With DFT-PBEsol, we obtain for a neutral Nb-on-Ti antisite in TiTaNbC3 (space group Imm2) (30-atom cell) a density of states within about 0.4 eV of the Fermi level of 0.314 states/eV per atom.
Calculations on a (010) film of Ga3Sn (about 8 Å thick (on the ordered crystal's own axes)) with DFT-PBE yield a work function of 4.25 eV.
Calculations on AlCu intermetallic (space group R-3m) with DFT-PBEsol yield a density of states within about 0.2 eV of the Fermi level of 0.333 states/eV per atom.
Calculations on Ba2SrPt3Sb3 (space group R32) with LDA+SOC yield a density of states within about 0.4 eV of the Fermi level of 0.567 states/eV per atom.
With DFT-HSE06, we obtain for Al6P2As3Sb (space group Cm) a calculated band gap of 2.13 eV.
With rigid-ion Morse (force field), we obtain for the (100) surface of Sr2ZrTiO6 (space group I4/m) (8.5 Å film) a surface energy of 1.72 J/m2.
With DFT-PBE, we obtain for barium strontium titanium oxide (Ba2SrTi3O9) (space group P-3m1) a calculated band gap of 1.87 eV.
With DFT-r2SCAN, we obtain for the (110) face of titanium chromium nitride (TiCrN2) (space group P4/mmm) (4.2 Å film) (remark: doubtful: it includes the strain energy of another functional's geometry) a surface energy of 1.52 J/m2.